* Ni$_5$Pt$_3$ (Cmmm): r2SCAN mean Bader basin volume V$_{Bader}$ of Ni 10.2 Å3, mean Bader basin volume V$_{Bader}$ of Pt 16.4 Å3